Relaxed structures from a DFT study of Cu substituting for Si at the coincidence interface of Si-terminated CoSi2(111) with Ti(0001)

They can include metastable forms and reference structures, such as a clean host or a free molecule. Learned potentials proposed many of the starting structures, and made any amorphous part.

A periodic cell (Co35CuSi69Ti48), relaxed in r2SCAN with the first 33 atoms held:
153
Lattice="9.3964 3.255 0 -7.5171 6.51 0 0 0 24.5495" pbc="T T T"
Ti -2.582 3.976 19.993
Ti -0.262 5.551 19.993
Ti -2.786 6.772 19.993
Ti 3.938 2.813 20.149
Ti 2.344 4.962 20.149
Ti 5.002 5.268 20.149
Ti 0.181 2.94 20.342
Ti -5.064 4.898 20.342
Ti -0.746 8.461 20.342
Ti 1.876 1.006 20.948
Ti 7.598 4.386 20.948
Ti 1.81 7.652 20.948
Si 1.96 3.298 22.224
Si 5.571 3.313 22.224
Si 3.753 6.433 22.224
Si 0.003 0.008 22.316
Si -1.723 3.297 22.284
Si -3.803 6.368 22.284
Si -0.104 6.634 22.284
Co 3.776 2.086 22.809
Co -1.877 5.433 22.825
Co 1.795 5.466 22.809
Co 5.712 5.491 22.809
Co 0.103 2.148 22.915
Co -5.711 5.361 22.915
Co -0.022 8.79 22.915
Si -3.765 4.341 23.73
Si 0.013 4.343 23.73
Si 3.761 4.348 23.66
Si -1.878 7.614 23.73
Si 1.922 1.044 23.759
Si 7.541 4.407 23.759
Si 1.82 7.592 23.759
Si 3.769 2.166 0.642
Si -1.876 5.433 0.644
Si 1.871 5.433 0.642
Si 5.649 5.442 0.643
Si 0.028 2.182 0.689
Si -5.641 5.41 0.69
Si -0.009 8.705 0.689
Co -3.748 4.343 1.445
Co 3.763 4.348 1.375
Co 0.001 4.355 1.445
Co -1.878 7.598 1.443
Co 1.905 1.085 1.455
Co 7.519 4.369 1.456
Co 1.868 7.586 1.459
Si 0.005 0.006 2.22
Si -1.873 3.274 2.229
Si 1.89 3.265 2.207
Si 5.636 3.267 2.208
Si -3.743 6.506 2.222
Si -0.007 6.512 2.231
Si 3.762 6.507 2.215
Si 3.764 4.349 3.714
Si -1.876 7.604 3.748
Si 1.887 1.09 3.754
Si -3.754 4.338 3.753
Si 0.005 4.353 3.753
Si 7.528 4.353 3.756
Si 1.88 7.602 3.761
Co 0.007 0.006 4.52
Co -1.869 3.26 4.53
Co 1.887 3.264 4.504
Co 5.645 3.271 4.504
Co -3.754 6.507 4.516
Co 0.003 6.52 4.532
Co 3.757 6.51 4.52
Si 0.013 2.175 5.291
Si 3.768 2.175 5.258
Si -5.633 5.425 5.291
Si -1.875 5.429 5.293
Si 1.88 5.425 5.298
Si 5.641 5.433 5.292
Si 0.004 8.692 5.288
Si 0.009 0.008 6.823
Si -1.871 3.262 6.828
Si 1.883 3.259 6.809
Si 5.651 3.274 6.81
Si -3.749 6.505 6.816
Si -0.002 6.515 6.833
Si 3.753 6.511 6.828
Co 3.775 2.167 7.502
Co 0.013 2.173 7.598
Co -5.631 5.437 7.594
Co -1.872 5.429 7.601
Co 1.871 5.418 7.614
Co 5.64 5.445 7.606
Co 0.003 8.684 7.589
Si 1.921 1.119 8.439
Si -0.011 4.324 8.406
Si 3.765 4.297 8.364
Si 7.519 4.34 8.371
Si -3.756 4.367 8.389
Si -1.887 7.607 8.441
Si 1.889 7.596 8.381
Si -5.654 5.452 9.84
Si 0.048 8.669 9.841
Si -0.035 2.14 9.853
Cu 3.804 2.166 9.909
Si -1.847 5.414 9.855
Si 1.856 5.411 9.868
Si 5.634 5.475 9.858
Co 7.492 4.307 10.706
Co 3.756 4.449 10.712
Co -3.76 4.466 10.743
Co 1.918 7.609 10.73
Co 1.75 1.05 10.792
Co -0.071 4.251 10.776
Co -1.663 7.492 10.806
Si 5.589 3.226 11.229
Si 1.924 3.247 11.31
Si 3.789 6.524 11.331
Si -3.687 6.745 11.275
Si -2.083 3.206 11.394
Si 0.194 6.332 11.445
Si 1.83 9.741 11.472
Ti -0.162 2.329 12.645
Ti -5.348 5.487 12.58
Ti -0.1 8.478 12.631
Ti -1.906 5.444 12.711
Ti 3.743 4.358 13.223
Ti 4.881 1.774 13.287
Ti 6.772 4.411 13.286
Ti 2.242 1.628 13.397
Ti 0.952 4.617 13.389
Ti 5.402 6.649 13.424
Ti 2.164 7.011 13.358
Ti 1.921 9.711 14.126
Ti -0.483 6.284 15.138
Ti -1.887 3.877 15.189
Ti -3.302 6.306 15.165
Ti 6.482 2.35 15.411
Ti 4.09 7.83 15.438
Ti 3.284 2.807 15.531
Ti 0.588 2.971 15.451
Ti 5.272 4.738 15.55
Ti 2.634 5.54 15.55
Ti 7.984 4.412 15.926
Ti 1.51 0.645 16.124
Ti 1.569 8.141 16.103
Ti -3.726 3.362 17.46
Ti 0.843 4.915 17.453
Ti -2.781 8.128 17.498
Ti -1.88 5.467 17.615
Ti 3.752 4.341 17.895
Ti -1.047 2.749 17.957
Ti -4.641 6.082 17.972
Ti 0.032 7.5 17.977
Ti 1.911 2.274 18.196
Ti 6.542 3.819 18.182
Ti 2.86 7.022 18.179
Ti -0.011 0.024 18.882

A periodic cell (Co35CuSi69Ti48), relaxed in r2SCAN with the first 33 atoms held:
153
Lattice="9.3964 3.255 0 -7.5171 6.51 0 0 0 24.5495" pbc="T T T"
Ti -2.582 3.976 19.993
Ti -0.262 5.551 19.993
Ti -2.786 6.772 19.993
Ti 3.938 2.813 20.149
Ti 2.344 4.962 20.149
Ti 5.002 5.268 20.149
Ti 0.181 2.94 20.342
Ti -5.064 4.898 20.342
Ti -0.746 8.461 20.342
Ti 1.876 1.006 20.948
Ti 7.598 4.386 20.948
Ti 1.81 7.652 20.948
Si 1.96 3.298 22.224
Si 5.571 3.313 22.224
Si 3.753 6.433 22.224
Si 0.003 0.008 22.316
Si -1.723 3.297 22.284
Si -3.803 6.368 22.284
Si -0.104 6.634 22.284
Co 3.776 2.086 22.809
Co -1.877 5.433 22.825
Co 1.795 5.466 22.809
Co 5.712 5.491 22.809
Co 0.103 2.148 22.915
Co -5.711 5.361 22.915
Co -0.022 8.79 22.915
Si -3.765 4.341 23.73
Si 0.013 4.343 23.73
Si 3.761 4.348 23.66
Si -1.878 7.614 23.73
Si 1.922 1.044 23.759
Si 7.541 4.407 23.759
Si 1.82 7.592 23.759
Si 3.767 2.168 0.64
Si -1.876 5.433 0.643
Si 1.872 5.434 0.641
Si 5.648 5.442 0.641
Si 0.026 2.183 0.688
Si -5.642 5.412 0.689
Si -0.012 8.705 0.688
Co -3.75 4.344 1.441
Co 3.762 4.348 1.375
Co 0.003 4.355 1.441
Co -1.882 7.599 1.441
Co 1.902 1.088 1.453
Co 7.516 4.367 1.453
Co 1.868 7.589 1.454
Si 0.003 0.007 2.216
Si -1.873 3.274 2.219
Si 1.89 3.267 2.209
Si 5.634 3.267 2.209
Si -3.748 6.509 2.218
Si -0.008 6.515 2.219
Si 3.761 6.508 2.209
Si -3.755 4.344 3.746
Si 0.006 4.353 3.746
Si 3.761 4.35 3.714
Si -1.882 7.607 3.746
Si 1.884 1.095 3.752
Si 7.519 4.351 3.752
Si 1.88 7.604 3.752
Co 0.003 0.009 4.511
Co -1.87 3.263 4.513
Co 1.886 3.265 4.511
Co 5.637 3.267 4.511
Co -3.76 6.513 4.512
Co -0.001 6.524 4.513
Co 3.76 6.514 4.511
Si 0.006 2.176 5.283
Si 3.762 2.174 5.279
Si -5.639 5.43 5.283
Si -1.878 5.433 5.275
Si 1.878 5.433 5.279
Si 5.642 5.435 5.279
Si 0.001 8.692 5.282
Si 0.001 0.01 6.81
Si -1.877 3.264 6.806
Si 1.876 3.264 6.817
Si 5.64 3.263 6.817
Si -3.759 6.518 6.804
Si -0.002 6.522 6.806
Si 3.76 6.523 6.817
Co -1.88 5.434 7.537
Co -0.004 2.178 7.585
Co 3.764 2.166 7.587
Co -5.636 5.439 7.585
Co 1.864 5.436 7.588
Co 5.646 5.445 7.588
Co 0.004 8.687 7.585
Si 3.758 4.349 8.295
Si 1.875 1.098 8.373
Si -0.028 4.347 8.409
Si 7.516 4.341 8.373
Si -3.745 4.372 8.409
Si -1.864 7.581 8.408
Si 1.886 7.605 8.373
Si -0.004 2.149 9.838
Si 3.788 2.17 9.846
Si 1.856 5.413 9.847
Si -5.662 5.452 9.838
Si 5.631 5.464 9.847
Si 0.027 8.701 9.838
Cu -1.88 5.434 9.88
Co 3.758 4.349 10.591
Co 1.863 1.103 10.72
Co 7.517 4.33 10.72
Co 1.894 7.613 10.72
Co -0.014 4.242 10.793
Co -3.844 4.414 10.793
Co -1.781 7.646 10.793
Si 1.951 3.28 11.336
Si 5.586 3.319 11.337
Si 3.736 6.449 11.335
Si -0.001 0.008 11.428
Si -2.075 3.237 11.364
Si 0.119 6.364 11.361
Si -3.684 6.701 11.363
Ti -0.117 2.357 12.591
Ti -5.424 5.446 12.592
Ti -0.098 8.497 12.592
Ti -1.879 5.434 12.711
Ti 3.757 4.349 13.237
Ti 2.293 1.608 13.371
Ti 4.911 1.766 13.407
Ti 6.865 4.45 13.37
Ti 0.946 4.643 13.405
Ti 5.418 6.638 13.404
Ti 2.119 6.989 13.369
Ti 0.001 0.005 14.114
Ti -1.869 3.817 15.189
Ti -3.286 6.232 15.187
Ti -0.487 6.252 15.188
Ti 6.563 2.33 15.425
Ti 0.607 2.93 15.424
Ti 4.106 7.786 15.426
Ti 3.3 2.815 15.557
Ti 5.315 4.72 15.557
Ti 2.66 5.511 15.558
Ti 1.591 0.621 16.066
Ti 8.07 4.337 16.063
Ti 1.614 8.088 16.065
Ti -3.727 3.339 17.466
Ti 0.858 4.881 17.463
Ti -2.769 8.082 17.463
Ti -1.879 5.434 17.628
Ti 3.76 4.348 17.906
Ti -1.052 2.739 17.972
Ti -4.626 6.065 17.973
Ti 0.042 7.497 17.973
Ti 1.908 2.237 18.194
Ti 6.516 3.8 18.193
Ti 2.856 7.009 18.195
Ti 0 0.009 18.876

A periodic cell (Co35CuSi69Ti48), relaxed in r2SCAN with the first 33 atoms held:
153
Lattice="9.3964 3.255 0 -7.5171 6.51 0 0 0 24.5495" pbc="T T T"
Ti -2.582 3.976 19.993
Ti -0.262 5.551 19.993
Ti -2.786 6.772 19.993
Ti 3.938 2.813 20.149
Ti 2.344 4.962 20.149
Ti 5.002 5.268 20.149
Ti 0.181 2.94 20.342
Ti -5.064 4.898 20.342
Ti -0.746 8.461 20.342
Ti 1.876 1.006 20.948
Ti 7.598 4.386 20.948
Ti 1.81 7.652 20.948
Si 1.96 3.298 22.224
Si 5.571 3.313 22.224
Si 3.753 6.433 22.224
Si 0.003 0.008 22.316
Si -1.723 3.297 22.284
Si -3.803 6.368 22.284
Si -0.104 6.634 22.284
Co 3.776 2.086 22.809
Co -1.877 5.433 22.825
Co 1.795 5.466 22.809
Co 5.712 5.491 22.809
Co 0.103 2.148 22.915
Co -5.711 5.361 22.915
Co -0.022 8.79 22.915
Si -3.765 4.341 23.73
Si 0.013 4.343 23.73
Si 3.761 4.348 23.66
Si -1.878 7.614 23.73
Si 1.922 1.044 23.759
Si 7.541 4.407 23.759
Si 1.82 7.592 23.759
Si 3.768 2.166 0.642
Si -1.876 5.432 0.643
Si 1.871 5.433 0.642
Si 5.648 5.443 0.642
Si 0.027 2.182 0.689
Si -5.642 5.41 0.689
Si -0.011 8.705 0.689
Co -3.749 4.344 1.444
Co 3.762 4.347 1.375
Co 0.002 4.354 1.444
Co -1.881 7.598 1.444
Co 1.904 1.085 1.456
Co 7.516 4.369 1.456
Co 1.866 7.587 1.456
Si 0.003 0.006 2.216
Si -1.873 3.275 2.227
Si 1.889 3.265 2.21
Si 5.634 3.266 2.21
Si -3.745 6.507 2.227
Si -0.009 6.512 2.227
Si 3.761 6.508 2.211
Si 3.762 4.348 3.714
Si 1.885 1.088 3.756
Si -3.755 4.343 3.751
Si 0.007 4.35 3.751
Si 7.524 4.353 3.756
Si -1.88 7.605 3.751
Si 1.876 7.603 3.756
Co 0.003 0.007 4.513
Co -1.87 3.263 4.527
Co 1.889 3.259 4.511
Co 5.64 3.269 4.511
Co -3.758 6.51 4.526
Co -0.001 6.521 4.526
Co 3.756 6.512 4.511
Si 0.008 2.174 5.29
Si 3.767 2.174 5.28
Si -5.639 5.427 5.291
Si -1.877 5.431 5.291
Si 1.879 5.425 5.28
Si 5.639 5.435 5.281
Si 0.003 8.691 5.29
Si 0.002 0.007 6.808
Si 1.887 3.243 6.815
Si -1.871 3.266 6.824
Si 5.654 3.276 6.816
Si -3.756 6.51 6.823
Si -0.006 6.52 6.823
Si 3.742 6.521 6.816
Co 0.001 2.165 7.598
Co 3.789 2.163 7.586
Co -5.645 5.436 7.598
Co -1.878 5.431 7.598
Co 1.855 5.413 7.586
Co 5.638 5.462 7.587
Co 0.013 8.69 7.598
Si 3.76 4.346 8.292
Si 1.894 1.101 8.382
Si -0.018 4.317 8.405
Si -3.771 4.375 8.407
Si 7.504 4.35 8.383
Si -1.843 7.598 8.406
Si 1.885 7.583 8.383
Si 3.794 2.164 9.846
Si 1.856 5.407 9.846
Si 5.633 5.464 9.847
Si -0.013 2.11 9.872
Si -1.877 5.43 9.858
Si -5.684 5.475 9.872
Si 0.066 8.705 9.871
Co 3.761 4.346 10.593
Co 1.913 1.141 10.718
Co 7.459 4.345 10.72
Co 1.91 7.547 10.719
Co -0.084 4.267 10.759
Co -3.78 4.459 10.761
Co -1.766 7.564 10.76
Si 1.917 3.308 11.32
Si 5.578 3.267 11.324
Si 3.784 6.46 11.324
Si -2.091 3.224 11.384
Si 0.14 6.347 11.381
Si -3.68 6.719 11.385
Cu 0.003 0.005 11.547
Ti -0.142 2.377 12.599
Ti -5.389 5.454 12.599
Ti -0.1 8.46 12.594
Ti -1.875 5.43 12.729
Ti 3.764 4.345 13.211
Ti 2.267 1.636 13.35
Ti 4.917 1.75 13.413
Ti 6.855 4.405 13.351
Ti 0.94 4.638 13.408
Ti 5.432 6.643 13.413
Ti 2.159 6.995 13.355
Ti -0.001 0 14.075
Ti -1.849 3.819 15.181
Ti -3.279 6.216 15.182
Ti -0.485 6.258 15.176
Ti 6.564 2.335 15.441
Ti 0.622 2.927 15.443
Ti 4.108 7.778 15.442
Ti 3.302 2.82 15.544
Ti 5.316 4.713 15.548
Ti 2.667 5.512 15.543
Ti 1.622 0.623 16.027
Ti 8.062 4.353 16.033
Ti 1.612 8.076 16.043
Ti -3.712 3.331 17.457
Ti 0.864 4.891 17.457
Ti -2.778 8.075 17.457
Ti -1.872 5.432 17.635
Ti 3.757 4.346 17.902
Ti -1.051 2.735 17.976
Ti -4.624 6.06 17.971
Ti 0.047 7.499 17.973
Ti 1.908 2.235 18.188
Ti 6.513 3.795 18.184
Ti 2.865 7.005 18.185
Ti 0.003 0.009 18.866

A periodic cell (Co35CuSi69Ti48), relaxed in r2SCAN with the first 33 atoms held:
153
Lattice="9.3964 3.255 0 -7.5171 6.51 0 0 0 24.5495" pbc="T T T"
Ti -2.582 3.976 19.993
Ti -0.262 5.551 19.993
Ti -2.786 6.772 19.993
Ti 3.938 2.813 20.149
Ti 2.344 4.962 20.149
Ti 5.002 5.268 20.149
Ti 0.181 2.94 20.342
Ti -5.064 4.898 20.342
Ti -0.746 8.461 20.342
Ti 1.876 1.006 20.948
Ti 7.598 4.386 20.948
Ti 1.81 7.652 20.948
Si 1.96 3.298 22.224
Si 5.571 3.313 22.224
Si 3.753 6.433 22.224
Si 0.003 0.008 22.316
Si -1.723 3.297 22.284
Si -3.803 6.368 22.284
Si -0.104 6.634 22.284
Co 3.776 2.086 22.809
Co -1.877 5.433 22.825
Co 1.795 5.466 22.809
Co 5.712 5.491 22.809
Co 0.103 2.148 22.915
Co -5.711 5.361 22.915
Co -0.022 8.79 22.915
Si -3.765 4.341 23.73
Si 0.013 4.343 23.73
Si 3.761 4.348 23.66
Si -1.878 7.614 23.73
Si 1.922 1.044 23.759
Si 7.541 4.407 23.759
Si 1.82 7.592 23.759
Si 3.767 2.173 0.641
Si -1.877 5.439 0.643
Si 1.87 5.439 0.641
Si 5.647 5.45 0.641
Si 0.026 2.188 0.688
Si -5.643 5.416 0.688
Si -0.012 8.713 0.689
Co -3.75 4.353 1.442
Co 0.001 4.361 1.443
Co 3.761 4.355 1.374
Co -1.882 7.606 1.445
Co 1.902 1.093 1.455
Co 7.514 4.378 1.455
Co 1.865 7.594 1.455
Si 0.001 0.015 2.215
Si -1.875 3.284 2.226
Si 1.889 3.274 2.208
Si 5.632 3.276 2.212
Si -3.747 6.516 2.226
Si -0.011 6.521 2.223
Si 3.762 6.517 2.21
Si -3.755 4.363 3.746
Si 0.004 4.365 3.75
Si 3.761 4.366 3.713
Si 1.882 1.105 3.754
Si 7.516 4.371 3.753
Si -1.884 7.625 3.752
Si 1.876 7.616 3.753
Co -0.004 0.022 4.509
Co -1.876 3.282 4.525
Co 1.888 3.277 4.509
Co 5.635 3.289 4.515
Co -3.76 6.531 4.525
Co -0.005 6.536 4.521
Co 3.761 6.532 4.51
Si 0.005 2.192 5.278
Si 3.763 2.193 5.289
Si -5.644 5.449 5.278
Si 1.88 5.448 5.271
Si -1.881 5.45 5.294
Si 5.638 5.455 5.292
Si -0.005 8.706 5.281
Si -0.02 0.033 6.805
Si -1.877 3.294 6.818
Si 1.885 3.284 6.812
Si 5.64 3.301 6.818
Si -3.756 6.539 6.822
Si -0.01 6.532 6.816
Si 3.767 6.555 6.814
Co -0.008 2.199 7.577
Co 3.776 2.193 7.602
Co -1.884 5.449 7.605
Co -5.654 5.478 7.574
Co 1.882 5.464 7.571
Co 5.652 5.485 7.611
Co -0.017 8.698 7.582
Si 3.772 4.381 8.3
Si 1.871 1.139 8.377
Si -3.782 4.407 8.404
Si 0.003 4.367 8.358
Si 7.508 4.354 8.38
Si -1.869 7.598 8.418
Si 1.878 7.637 8.368
Si -0.067 2.195 9.828
Si -5.689 5.541 9.839
Si 1.888 5.471 9.825
Si 0.001 8.677 9.838
Si 3.792 2.187 9.863
Si -1.881 5.408 9.886
Si 5.689 5.532 9.904
Co 3.811 4.411 10.591
Co 1.843 1.18 10.718
Co 7.518 4.249 10.725
Co 0.036 4.348 10.681
Co -3.881 4.58 10.743
Co 1.889 7.676 10.718
Co -1.797 7.555 10.797
Cu -2.067 3.277 11.288
Si 5.581 3.255 11.334
Si 1.986 3.36 11.284
Si 3.735 6.544 11.269
Si 0.16 6.398 11.386
Si 0.02 0.071 11.471
Si -3.746 6.755 11.468
Ti -0.138 2.517 12.46
Ti -0.054 8.515 12.614
Ti -1.844 5.406 12.694
Ti -5.516 5.495 12.71
Ti 3.852 4.334 13.232
Ti 5.468 6.643 13.211
Ti 2.276 1.714 13.306
Ti 6.909 4.479 13.288
Ti 2.102 6.912 13.319
Ti 1.026 4.566 13.418
Ti 4.905 1.699 13.463
Ti -0.166 0.242 14.167
Ti -1.844 3.619 15.052
Ti -3.214 6.065 15.155
Ti -0.458 6.093 15.229
Ti 4.201 7.611 15.398
Ti -0.877 8.75 15.414
Ti 0.669 2.837 15.462
Ti 5.52 4.731 15.532
Ti 2.733 5.438 15.526
Ti 3.398 2.829 15.589
Ti -5.673 7.054 15.837
Ti 1.663 7.939 15.881
Ti 8.385 4.039 16.441
Ti -2.739 7.952 17.41
Ti 0.909 4.81 17.489
Ti -1.906 5.333 17.631
Ti 5.587 6.542 17.553
Ti 3.756 4.407 17.883
Ti 0.015 7.49 17.92
Ti -1.099 2.681 18.009
Ti -4.633 6.041 17.987
Ti 6.399 3.716 18.145
Ti 1.843 2.159 18.154
Ti 2.783 7.019 18.218
Ti -7.502 6.505 18.987

A periodic cell (Co35CuSi69Ti48), relaxed in r2SCAN with the first 33 atoms held:
153
Lattice="9.3964 3.255 0 -7.5171 6.51 0 0 0 24.5495" pbc="T T T"
Ti -2.582 3.976 19.993
Ti -0.262 5.551 19.993
Ti -2.786 6.772 19.993
Ti 3.938 2.813 20.149
Ti 2.344 4.962 20.149
Ti 5.002 5.268 20.149
Ti 0.181 2.94 20.342
Ti -5.064 4.898 20.342
Ti -0.746 8.461 20.342
Ti 1.876 1.006 20.948
Ti 7.598 4.386 20.948
Ti 1.81 7.652 20.948
Si 1.96 3.298 22.224
Si 5.571 3.313 22.224
Si 3.753 6.433 22.224
Si 0.003 0.008 22.316
Si -1.723 3.297 22.284
Si -3.803 6.368 22.284
Si -0.104 6.634 22.284
Co 3.776 2.086 22.809
Co -1.877 5.433 22.825
Co 1.795 5.466 22.809
Co 5.712 5.491 22.809
Co 0.103 2.148 22.915
Co -5.711 5.361 22.915
Co -0.022 8.79 22.915
Si -3.765 4.341 23.73
Si 0.013 4.343 23.73
Si 3.761 4.348 23.66
Si -1.878 7.614 23.73
Si 1.922 1.044 23.759
Si 7.541 4.407 23.759
Si 1.82 7.592 23.759
Si 3.768 2.165 0.641
Si -1.875 5.431 0.642
Si 1.87 5.432 0.641
Si 5.647 5.441 0.642
Si 0.026 2.18 0.688
Si -5.643 5.41 0.688
Si -0.012 8.704 0.688
Co -3.75 4.343 1.444
Co 3.76 4.345 1.375
Co 0.002 4.351 1.443
Co -1.881 7.596 1.443
Co 1.903 1.085 1.455
Co 7.515 4.367 1.455
Co 1.866 7.586 1.455
Si 0.003 0.005 2.217
Si -1.874 3.273 2.225
Si 1.889 3.264 2.212
Si 5.633 3.264 2.21
Si -3.746 6.506 2.225
Si -0.009 6.51 2.225
Si 3.76 6.505 2.209
Si 0.006 4.348 3.749
Si 3.761 4.344 3.715
Si -1.881 7.602 3.749
Si 1.885 1.087 3.753
Si -3.755 4.34 3.75
Si 7.522 4.349 3.755
Si 1.877 7.598 3.754
Co 0.004 0.003 4.513
Co -1.871 3.259 4.524
Co 1.886 3.258 4.514
Co 5.638 3.265 4.511
Co -3.758 6.507 4.523
Co -0.002 6.517 4.523
Co 3.757 6.507 4.509
Si 0.007 2.169 5.283
Si 3.764 2.171 5.279
Si -5.639 5.421 5.283
Si -1.879 5.427 5.288
Si 1.878 5.425 5.284
Si 5.64 5.431 5.285
Si 0.001 8.687 5.281
Si -1.871 3.264 6.819
Si 1.881 3.25 6.817
Si 5.642 3.268 6.814
Si -7.512 6.509 6.811
Si -3.757 6.507 6.818
Si -0.006 6.51 6.82
Si 3.751 6.505 6.81
Co 0 2.167 7.585
Co 3.768 2.162 7.585
Co -5.634 5.415 7.586
Co -1.88 5.429 7.596
Co 1.861 5.418 7.595
Co 5.647 5.448 7.597
Co 0.003 8.682 7.582
Si 3.76 4.342 8.295
Si 1.873 1.085 8.363
Si -0.016 4.319 8.396
Si 7.522 4.343 8.382
Si -3.758 4.361 8.401
Si -1.87 7.597 8.381
Si 1.886 7.582 8.374
Si -5.643 5.421 9.838
Si -1.899 5.431 9.848
Si 0.039 8.678 9.818
Si 0 2.155 9.882
Si 3.733 2.173 9.863
Si 1.852 5.369 9.876
Si 5.654 5.469 9.859
Co 3.801 4.376 10.586
Co 1.842 1.02 10.69
Co -0.163 4.276 10.748
Co 7.511 4.3 10.72
Co -1.786 7.568 10.727
Co 1.912 7.603 10.716
Co -3.765 4.453 10.785
Cu 1.904 3.296 11.346
Si 5.568 3.268 11.264
Si 0.13 6.364 11.326
Si 3.787 6.48 11.338
Si -2.079 3.188 11.439
Si -3.695 6.714 11.387
Si 9.384 3.253 11.45
Ti -0.141 8.489 12.502
Ti -5.434 5.471 12.619
Ti -1.855 5.472 12.727
Ti -0.204 2.257 12.783
Ti 2.296 1.698 13.233
Ti 3.713 4.444 13.209
Ti 6.725 4.402 13.298
Ti 0.913 4.659 13.325
Ti 2.083 6.995 13.33
Ti 4.89 1.822 13.4
Ti -3.905 3.427 13.456
Ti 1.797 9.494 14.179
Ti -0.33 6.365 15.14
Ti -1.754 3.938 15.18
Ti -3.154 6.293 15.221
Ti 6.593 2.413 15.428
Ti -5.249 4.612 15.435
Ti 3.299 2.935 15.482
Ti 0.688 3.024 15.458
Ti 2.56 5.68 15.549
Ti 5.242 4.786 15.583
Ti 1.795 0.714 15.825
Ti -1.411 1.311 15.834
Ti 1.722 8.536 16.454
Ti -3.644 3.398 17.428
Ti 0.914 4.854 17.508
Ti -2.771 8.143 17.457
Ti -1.798 5.445 17.654
Ti 3.692 4.304 17.879
Ti -4.613 6.032 17.939
Ti -1.05 2.719 18.009
Ti 0.096 7.479 18
Ti 6.583 3.766 18.143
Ti 1.916 2.159 18.196
Ti 2.963 6.956 18.152
Ti -0.011 0.027 18.993

A periodic cell (Co35CuSi69Ti48), relaxed in r2SCAN with the first 33 atoms held:
153
Lattice="9.3964 3.255 0 -7.5171 6.51 0 0 0 24.5495" pbc="T T T"
Ti -2.582 3.976 19.993
Ti -0.262 5.551 19.993
Ti -2.786 6.772 19.993
Ti 3.938 2.813 20.149
Ti 2.344 4.962 20.149
Ti 5.002 5.268 20.149
Ti 0.181 2.94 20.342
Ti -5.064 4.898 20.342
Ti -0.746 8.461 20.342
Ti 1.876 1.006 20.948
Ti 7.598 4.386 20.948
Ti 1.81 7.652 20.948
Si 1.96 3.298 22.224
Si 5.571 3.313 22.224
Si 3.753 6.433 22.224
Si 0.003 0.008 22.316
Si -1.723 3.297 22.284
Si -3.803 6.368 22.284
Si -0.104 6.634 22.284
Co 3.776 2.086 22.809
Co -1.877 5.433 22.825
Co 1.795 5.466 22.809
Co 5.712 5.491 22.809
Co 0.103 2.148 22.915
Co -5.711 5.361 22.915
Co -0.022 8.79 22.915
Si -3.765 4.341 23.73
Si 0.013 4.343 23.73
Si 3.761 4.348 23.66
Si -1.878 7.614 23.73
Si 1.922 1.044 23.759
Si 7.541 4.407 23.759
Si 1.82 7.592 23.759
Si 3.767 2.17 0.641
Si -1.878 5.438 0.642
Si 1.869 5.435 0.639
Si 5.646 5.448 0.641
Si 0.025 2.185 0.687
Si -5.646 5.415 0.687
Si -0.015 8.708 0.688
Co -3.754 4.352 1.441
Co 0 4.359 1.441
Co 3.762 4.352 1.372
Co -1.884 7.603 1.445
Co 1.902 1.09 1.452
Co 7.512 4.373 1.453
Co 1.862 7.588 1.452
Si -0.001 0.009 2.205
Si -1.878 3.281 2.214
Si 1.889 3.272 2.2
Si 5.631 3.271 2.21
Si -3.749 6.514 2.226
Si -0.013 6.517 2.226
Si 3.758 6.513 2.205
Si 1.878 1.1 3.75
Si -3.765 4.36 3.747
Si 0 4.361 3.746
Si 3.762 4.359 3.711
Si 1.868 7.605 3.749
Si 7.513 4.361 3.75
Si -1.889 7.616 3.752
Co -0.006 0.009 4.493
Co -1.884 3.277 4.507
Co 1.889 3.275 4.495
Co 5.634 3.279 4.514
Co -3.768 6.527 4.527
Co -0.011 6.529 4.526
Co 3.751 6.523 4.504
Si 0.002 2.184 5.244
Si 3.758 2.191 5.287
Si -5.65 5.438 5.279
Si -1.89 5.442 5.287
Si 1.873 5.44 5.275
Si 5.632 5.449 5.281
Si -0.005 8.699 5.286
Si -0.016 0.015 6.788
Si -1.891 3.291 6.802
Si 1.885 3.275 6.8
Si 5.64 3.295 6.82
Si -3.776 6.536 6.826
Si -0.022 6.529 6.826
Si 3.74 6.538 6.808
Co -0.008 2.188 7.484
Co 3.771 2.186 7.602
Co -1.901 5.449 7.595
Co 1.854 5.446 7.581
Co -5.658 5.453 7.582
Co 5.631 5.474 7.592
Co -0.012 8.702 7.593
Si 3.749 4.367 8.299
Si 1.845 1.129 8.396
Si -0.026 4.319 8.402
Si -3.785 4.387 8.395
Si 7.526 4.378 8.397
Si -1.868 7.608 8.409
Si 1.873 7.621 8.373
Cu -0.037 2.152 9.829
Si -5.644 5.478 9.846
Si 1.835 5.471 9.835
Si 5.593 5.464 9.848
Si 0.001 8.7 9.846
Si 3.791 2.156 9.869
Si -1.906 5.469 9.853
Co 3.714 4.375 10.606
Co 1.903 7.671 10.718
Co 1.932 1.091 10.761
Co 7.411 4.303 10.771
Co -0.089 4.381 10.757
Co -3.799 4.465 10.766
Co -1.785 7.573 10.8
Si 1.862 3.297 11.183
Si -2.061 3.234 11.262
Si 3.743 6.508 11.329
Si -0.009 0.09 11.396
Si 5.524 3.27 11.364
Si 0.16 6.418 11.416
Si -3.695 6.683 11.474
Ti -0.134 2.44 12.514
Ti -0.065 8.551 12.593
Ti -1.812 5.377 12.732
Ti -5.532 5.496 12.704
Ti 3.862 4.367 13.237
Ti 2.319 1.748 13.264
Ti -3.909 3.426 13.332
Ti 6.874 4.494 13.339
Ti 1.075 4.569 13.372
Ti 2.085 6.951 13.357
Ti -2.588 8.197 13.473
Ti -0.191 0.226 14.17
Ti -1.827 3.624 15.16
Ti -3.202 6.06 15.161
Ti -0.424 6.098 15.22
Ti 0.687 2.86 15.43
Ti 4.176 7.661 15.445
Ti -0.857 8.754 15.418
Ti 2.742 5.457 15.533
Ti 3.403 2.838 15.572
Ti 5.51 4.711 15.566
Ti -5.66 7.088 15.811
Ti 1.671 7.966 15.926
Ti 8.407 4.061 16.446
Ti -2.737 7.971 17.412
Ti -3.765 3.295 17.516
Ti 0.916 4.815 17.493
Ti -1.887 5.353 17.643
Ti 3.766 4.405 17.89
Ti 0.029 7.493 17.933
Ti -1.088 2.696 18.011
Ti -4.637 6.048 17.982
Ti 1.858 2.168 18.148
Ti 6.424 3.722 18.151
Ti 2.806 7.012 18.225
Ti -7.49 6.504 18.986
